r²SCAN+D3(BJ) run on Mo3WSe6S2 (Cm) finished: formation energy per atom = -0.80 eV per atom
PET-OMAD-S (machine-learned potential) run on AuCu (#141), (001) surface, 12.0 Å thick layer finished: surface energy σ = 1.38 J/m²
r2SCAN meta-GGA run on Fe8GaNbTa2 (#156), neutral vacancy on the Fe sublattice (site 4 of 4), 36-atom simulation cell (remark: doubtful: the cells may be in different spin or electronic states, so their differences needn't come from the stated change) finished: electronic DOS in a window of about ±0.4 eV centered on the Fermi energy = 0.795 states/eV per atom, spin polarization ratio near the Fermi energy = 3.25 %, net spin magnetization integrated over the cell = 15.49 μB, largest on-site spin moment = 2.528 μB
r2SCAN meta-GGA run on AgAs2 (#14) finished: a = 6.410 Å, lattice parameter b = 5.495 Å, lattice parameter c = 8.441 Å, density = 6.237 g/cm³, mean NN distance = 2.486 Å, conventional unit cell angle β = 112.6 °
r2SCAN meta-GGA run on Ti6Zn7 (#166) (remark: doubtful) finished: V/N = 15.2 Å3/atom
HSE06 hybrid DFT run on CdF6Rb2Zn (#225), In dopant on a Cd site, 1/4 substitution finished: calculated largest spacing between adjacent energy levels near the Fermi level = 4.103 eV, calculated highest occupied to lowest unoccupied eigenvalue gap = 0.654 eV, net spin magnetization integrated over the cell = 1 μB, largest on-site spin moment = 0.479 μB
DFT (PBEsol) run on Rb2SnSrTe4 (#121), (001) surface, 8.0 Å thick layer finished: valence band maximum below the vacuum level = 5.40 eV
r²SCAN+rVV10+SOC run on Al2Sc3Zn9 (#12) finished: electronic DOS in a window of about ±0.4 eV centered on the Fermi energy = 0.410 states/eV per atom
r2SCAN meta-GGA run on C6NbSc3Ta2, (010) film, ~14 Å thick ({11-20} of the parent hexagonal lattice), outermost Sc replaced by Y finished: electronic DOS in a window of about ±0.2 eV centered on the Fermi energy = 0.175 states/eV per atom
r²SCAN+rVV10 run on AsPd2SnSr (#129), neutral vacancy on the As sublattice, 30-atom simulation cell finished: electronic DOS in a window of about ±0.4 eV centered on the Fermi energy = 0.454 states/eV per atom
DFT (PBEsol) run on As2CsRu2 (#139), (101) surface, 15.5 Å thick layer finished: surface energy σ = 1.17 J/m²
DFT (PBEsol) run on Au5Ca4In (#123), (110) surface, 7.6 Å thick layer finished: surface energy σ = 0.67 J/m²